Simulation summary

| crystal | space group | system | functional | remark | result |
|---|---|---|---|---|---|
| TiN | Fm-3m | A step (close-packed, with a square microfacet) on the Ti-ended (111) surface, unreconstructed, one layer high, from the vicinal (223) surface with terraces 12.0 Å wide, lowest-energy edge termination in PBEsol at midway chemical potentials, whose least coordinated atom is N with 3 neighbours, with 1.3 more N atoms per period than the crystal and its terraces would have | DFT (PBEsol) | such dipoles came out smaller than the few measured ones | dipole moment per step-edge period μ_step (positive for a work function decrease) 0.341 D |
| adsorbate-free Ir(111) | - | C atom (bonded to 3 H and C; one of 9 alike) of intact adsorbed Ta(NtBu)(NEt2)3, coverage 0.63 × 10¹⁴ cm⁻² | r2SCAN on r2SCAN+rVV10 geometries | a charge-transfer final state, so the main line may lie higher | Bader charge on C in the core-hole state, including the charge of the hole -1.09 e; Bader electron gain ΔN of the adsorbate in response to core ionization (overestimates the transferred charge) 0.57 |
| WCl5/Si(110):H, with each top-layer Si bonded to a single H | - | non-dissociative adsorption, θ = 0.80 nm⁻² | ωB97M-V//r2SCAN+rVV10 | not checked against measurements | binding energy to the surface (negative if bound) -0.50 eV |
| Nb2N (niobium subnitride) | P-31m, #162 | F interstitial, another low-energy site, F with 6 Nb and 2 N neighbors, 2.17 Å from the nearest ideal Nb lattice position | RPBE on rescaled r2SCAN geometries | not checked against measurements | energy relative to the most stable r2SCAN site (F with 4 Nb and 3 N neighbors) excluding zero-point energy 0.17 eV |
| a-In–Ga–Zn–O with cation ratio In:Ga:Zn = 3:1:1 | - | In atom (bonded to 5 O and 1 H; to 5 O without the defect; 2.11 Å from the defect) at interstitial H (charge -1; as H on metal; nearest metals Zn at 1.9 Å, In at 1.9 Å, In at 2.1 Å, In at 3.1 Å and In at 3.2 Å) | DFT (r2SCAN) | such values missed their lab check, which had only other elements; a learned potential made the glass; usually not the lowest form at this charge; includes a lasting rearrangement of the glass | C_Q (e²qQ/h) of ¹¹⁵In -86 MHz; quadrupole asymmetry parameter η 0.75 |
| (100)-oriented Si0.5Ge0.5 (2×1 reconstruction, starting termination of one H per dimer atom, subsequent HF uptake of 1.6 nm⁻²) | - | recoil ejection of H from the surface, outermost H coordinated to 1 Ge of the surface, kicked straight out along the normal, lateral cell area 1.22 nm², 0 K | DFT (r2SCAN) | Bader's method divides the host's own bonds unreliably | average QTAIM charge of the Ge atoms directly bonded to it before the impulse 0.22 e |
| bare Ta(110) substrate | - | ordered monolayer of the alcohol C8H18O (R-OH → RO* + ½ H2, R = octyl), molecular coverage 3.72 nm⁻², 2 per periodic cell | BEEF-vdW on rev-vdW-DF2 geometries | this kind of calculation missed its lab check; such changes were mostly too negative | work-function modification Δϕ due to the coating -1.99 eV |
| bilayer of WSiGeN4 (N-Si-N-W-N-Ge-N from the bottom) on MoSi2N4 in AbBcBbA AcCbCcA stacking | - | site letters run upward, cations lowercase and anions uppercase, layers constrained to equal in-plane lattice constants | r2SCAN+rVV10 | not checked against measurements | energy relative to AbBcBbA BaAcAaB stacking 86.27 meV per unit cell; spacing of the atomic planes bounding the van der Waals gap 3.487 angstrom; electrostatic potential step Δφ across the slab (vacuum above minus below) -556.5 mV |